Computed values

The reaction [C5H9O2]* + Mo(CO)6 → [C5H9O2]Mo(CO)5* + CO at a full inhibitor layer of pivalic acid (bound by tBuCOOH + OH* → C5H9O2* + H2O; 2.8 per nm²) on amorphous SiO₂ surface bearing 4.1 OH groups per nm² (supercell area 1.45 nm², p_gas = 10 Pa) was studied in transition-state theory on ωB97M-V//r2SCAN+rVV10 (remark: not checked against measurements; one patch of a glass that a learned potential made; the slab has a lower form; with estimated vibrations), where its Arrhenius activation energy for reaction from the adsorbed state (250 °C) equals 1.39 eV, its log10 of the rate constant from the adsorbed state in s⁻¹ at 250 °C equals -0.7, its log10 of the back-reaction rate constant in s⁻¹ at 250 °C equals 8.6 and its log10 γ (γ = reaction probability per collision) at 250 °C equals -12.5.